Simulation summary

Formula; Symmetry; System; Functional; Remark; Result
ordered Si0.5Ge0.5; P3m1, No. 156; -; DFT-PBEsol; -; lowest optical phonon at the zone centre (negative if imaginary) 56.50 cm⁻¹
ordered Cd0.2Zn0.8S; R3m, No. 160; -; DFT-r2SCAN; -; hole mass (harmonic mean over directions) 0.591 m_e
Mg3ZnO4; P-6m2; +3% uniaxial strain along [11-20]; DFT-PBEsol; -; "lowest optical phonon at the zone centre (negative if imaginary) 147.8 cm⁻¹; mean lattice thermal conductivity at 300 K 27.47 W/(m K); lattice thermal conductivity across the c axis at 300 K 25.99 W/(m K); lattice thermal conductivity along the c axis at 300 K 30.43 W/(m K); mean lattice thermal conductivity at 300 K with a single isotope of each element 28.47 W/(m K)"
Cu10InSn; C2/m; -1.6% biaxial strain in the (010) plane; DFT (LDA); -; density of states within about 0.4 eV of the Fermi level 0.274 states/eV per atom
zinc-blende boron phosphide; F-43m, No. 216; -2% isotropic strain within the (110) plane; BLYP; -; "energy relative to the unstrained cell 12.70 meV/atom; mean in-plane stress, positive in tension -8.580 GPa"
HfZrS2Te2; P-3m1; -; rVV10+SOC; -; density of states within about 0.2 eV of the Fermi level 0.359 states/eV per atom
Zr3Ta3SiAs2; P-62m, No. 189; -; DFT-r2SCAN; -; volume 18.0 Å³ per atom
Ta2V2CN; P3m1, No. 156; -; DFT-PBEsol; -; resistivity at 300 K 22.1 μΩ cm
BeHg4Se5 (beryllium mercury selenide); I-4, No. 82; -; DFT-HSE06; -; formation energy -0.42 eV per atom
Ca2Au; I4/mmm; -; SevenNet-0 (machine-learned potential); -; formation energy -0.58 eV per atom
ZrRh2Ni intermetallic; P4/mmm, No. 123; -; AM05; -; "density of states within about 0.2 eV of the Fermi level 1.082 states/eV per atom; mean Fermi velocity 3.075 10⁵ m/s"
YSc2InN4 (yttrium scandium indium nitride); P4mm, No. 99; -; PET-OMAD-S+D3(BJ) (machine-learned potential); -; formation energy -1.55 eV per atom
K2GaH5 (potassium gallium hydride); P4/mmm, No. 123; -; MS2; -; hole mass (harmonic mean over directions) 0.794 m_e
Sr2Cu2SiGe; P-6m2; -; DFT-HSE06; -; "density of states within about 0.2 eV of the Fermi level 0.436 states/eV per atom; shear modulus (Hill average) 14.26 GPa; Young's modulus (Hill average) 39.41 GPa; elastic constant C11 83.98 GPa; elastic constant C12 78.63 GPa; elastic constant C13 21.74 GPa"
SnZr3SSe7; P3m1; -; GW (G₀W₀@r²SCAN); -; theoretical smallest direct gap 1.808 eV
Ba2HfPtO6 (barium hafnium platinum oxide); Fm-3m, No. 225; -; DFT-PBEsol; doubtful; mean electron effective mass 0.46 electron masses